{"compound": "RuMn", "space_group": "P4/mmm", "method": "PBEsol", "net moment [μB per atom]": 0.00}
{"compound": "TiMnCo4", "space_group": "F-43m", "method": "AM05", "net moment [μB per atom]": 1.25}
{"compound": "Co2Ni3Al3", "space_group": "Amm2", "system": "under 10 GPa pressure", "method": "BEEF-vdW", "net moment [μB per atom]": 0.14}
{"compound": "Co2PtNi", "space_group": "P4/mmm", "method": "OFR2", "net moment [μB per atom]": 1.16}
{"compound": "CoAg4Al3", "space_group": "R3m", "system": "spins ferromagnetic", "method": "N12", "net moment [μB per atom]": 0.06}
{"compound": "YTiTa2O8", "space_group": "I-4", "method": "MGGAC", "net moment [μB per atom]": 0.08}
{"compound": "Fe6O", "space_group": "P-31m", "method": "r2SCAN", "net moment [μB per atom]": 2.48}
{"compound": "ZrCrSe4", "space_group": "P2/m", "method": "OFR2", "net moment [μB per atom]": 0.39}
{"compound": "RbMnCl3", "space_group": "P4/mbm", "system": "spin spiral with a rotation angle of 120°", "method": "HSE06", "net moment [μB per atom]": 0.00}
{"compound": "Co2PtMn", "space_group": "Pmmm", "method": "r2SCAN", "remark": "not the ground state; doubtful: it relaxed to a cell whose proportions differ from the given one's by over 8%", "net moment [μB per atom]": 2.04}
{"compound": "CrCl2", "space_group": "P21", "method": "rVV10", "net moment [μB per atom]": 0.00}
{"compound": "UIr3B2", "space_group": "P6/mmm", "system": "+1.5% uniaxial strain along [0001]", "method": "PBEsol+SOC", "net moment [μB per atom]": 0.25}
{"compound": "MnIr3Al2", "space_group": "P-3m1", "system": "AFM ↑↓↑↓", "method": "r2SCAN", "net moment [μB per atom]": 0.00}
{"compound": "BaYb2NiO5", "space_group": "Immm", "system": "under uniaxial strain of +1.5% in the [001] direction, other dimensions fixed", "method": "HLE17", "remark": "4f moments left out", "net moment [μB per atom]": 0.22}
{"compound": "Mo2V2STe7", "space_group": "P3m1", "system": "uniaxial strain ε = +0.5% along [0001]", "method": "r²SCAN+D3(BJ)", "net moment [μB per atom]": 0.17}
{"compound": "Cr4Al3", "space_group": "I4/mmm", "system": "(001) in-plane biaxial strain of +1.6%, no out-of-plane cell relaxation", "method": "PBEsol", "remark": "doubtful", "net moment [μB per atom]": 0.11}